Task: estimate the PET-MAD-S 1.6+D3(BJ) (machine-learned potential) result for AlScN2 (P-4m2, no. 115) (-1.6% biaxial strain in the (001) plane).
Answer: lowest optical phonon at the zone centre (negative if imaginary) 274.6 cm⁻¹

Task: estimate the LAK result for AgLaSb2 (P4/nmm, no. 129) (remark: doubtful).
Answer: density of states within about 0.2 eV of the Fermi level 0.231 states/eV per atom

Q: What does DFT-PBEsol give for LuNi2Sn (Fm-3m) (on the lattice of LuPd2Sn)?
A: The net magnetic moment is 0.00 μB per atom.

Task: estimate the PBE0 result for AlSc2N3 (P-3m1, no. 164).
Answer: calculated smallest direct gap 3.758 eV

Q: What does DFT (r2SCAN) give for Cd3STe2 (I-4m2, no. 119)?
A: The calculated band gap is 1.06 eV.

Task: estimate the PET-MAD-S 1.6 (machine-learned potential) result for Ag3LaB2 (P6/mmm, no. 191).
Answer: lowest optical phonon at the zone centre (negative if imaginary) 88.26 cm⁻¹

Q: What does SevenNet-l3i5 (machine-learned potential) give for tetragonal Pt2Si (+3.38% shear strain between [100] and [001]) (remark: doubtful: this method may have relaxed the cell to another structure than the given one)?
A: The lowest optical phonon at the zone centre (negative if imaginary) is 125.8 cm⁻¹.

Task: estimate the CHGNet 0.3.0 (machine-learned potential) result for CsCl-type YMg (+2.4% uniaxial strain along [110], other dimensions held) (remark: without LO-TO splitting).
Answer: highest zone-center phonon frequency 163 cm⁻¹